Computed values

1. Ba2Sb (I4/mmm), (110) surface: r2SCAN+rVV10 specific surface energy 0.6 J/m²
2. Ni2IrO5 (C2/c, #15): r2SCAN+U D_calc 7.87 g/cc, E_compound − E_competing phases 57 meV per atom, electronic density of states at the Fermi level N(E_F) 0.39 per eV per atom
3. CrVO3 (R-3, #148): r2SCAN+U D_calc 5.05 g/cc, E_compound − E_competing phases 1 meV per atom
4. rhombohedral molybdenum diboride: r2SCAN+DMFT at 600 K with a fixed double counting magnetic-ion PDOS normalized to the total DOS at the poorer DMFT gap edge (0 when the gap is absent or determined by a wide band) 0.00 %
5. K3Li2Ti2F11 (P4mm): r2SCAN+U (remark: the magnetic order is undecided) site magnetic moment (max.) 0.70 μB, volume magnetization μ_0M 0.03 T
6. FeRuP3 (Pnma, #62): r2SCAN+rVV10 atomic volume 13 Å³ per atom
7. FeNb4Te4 (P4/mcc): DFT (r2SCAN) enthalpy of formation -0.5 eV per atom
8. TiV2Al (F-43m): DFT (r2SCAN) net magnetic moment μ 0.0 μB/atom
9. Rh2OS2 (R3m, #160): r2SCAN+rVV10 enthalpy of formation -0.5 eV per atom
10. FeV2O4(211) (Fd-3m, #227): r2SCAN+rVV10 (remark: may be polar) specific surface energy 1.7 J/m²
11. orthorhombic dicalcium silicide(210): DFT (r2SCAN) specific surface energy 0.8 J/m²
12. antiperovskite MgCo3C (Pm-3m, #221): DFT (r2SCAN) net magnetic moment μ 0.0 μB/atom
13. Sc2NiZn16 (R3m, #160): DFT (r2SCAN) atomic volume 15 Å³ per atom
14. Mn3W2O8 (C2/c, #15): r2SCAN+U atomic volume 13 Å³ per atom
15. inverse perovskite Ba3SiO: DFT (r2SCAN) D_calc 4.90 g/cc, E_compound − E_competing phases -28 meV per atom, cohesive energy 4.13 eV per atom
16. L12 TiNi3 (Pm-3m), double counting: fixed, bands: r2scan, kelvin: 600: r2SCAN+DMFT at 600 K with a fixed double counting magnetic-ion PDOS normalized to the total DOS at the poorer DMFT gap edge (0 when the gap is absent or determined by a wide band) 0.00 %